Task: estimate the DFT-PBEsol result for ZnGeAs₂ (R3m).
Answer: near-Fermi-level density of states (DOS, window half-width ≈ 0.2 eV) 0.179 states/eV per atom and mean Fermi velocity ⟨vF⟩ 4.542 10⁵ m/s

Q: What does DFT-PBEsol give for a two-dimensional (2D) nanosheet of ZrS₂ (+4.8% uniaxial strain in its plane, at right angles to a shortest lattice vector, other dimensions held) (remark: without LO-TO splitting)?
A: The highest-frequency Γ mode without LO–TO splitting is 325 1/cm.

Q: What does PET-OMat-S (machine-learned potential) give for Zr₂SnPtS₈ (C2/m) (C2/m order with 33% unlike pairs)?
A: The energy measured from that of the C2/m ordering with an unlike-pair fraction of 67% is -25.90 meV per atom.

Q: What does DFT-PBEsol give for TiNiSi (F-43m)?
A: The average electron effective mass is 0.86 m_e.

Task: estimate the revTPSS result for YLaAl₂O₆ (P3̄m1).
Answer: average electron effective mass 0.38 m_e

Task: estimate the Buckingham (force field) result for anatase (TiO₂) (+1% biaxial strain in the (001) plane).
Answer: strain energy per atom 2.955 meV per atom and mean in-plane stress (negative in compression) 4.125 GPa

Task: estimate the LDA+U result for a sheet of CrCl3.
Answer: average electron effective mass 3.35 m_e

Q: What does DFT-PBE give for Sn3PbSe2Te2 (I4/mmm) (-3% biaxial strain in the (001) plane)?
A: The theoretical bandgap energy is 0.0 eV.